* SiH$_{2}$I$_{2}$ on pristine TiN(111) with an outermost Ti layer, coverage 1.08 per nm², reacted: split into SiH (on Ti), H (on Ti) and 2 × I (on Ti), 1 Si-H and 2 I-Si bonds opened: r2SCAN+rVV10 (remark: the program warned about an electronic state; may include a change of the slab's magnetic state; the slab's magnetism is unchecked; the slab's magnetism is probably much exaggerated) nonlocal dispersion contribution to the adsorption energy -0.63 eV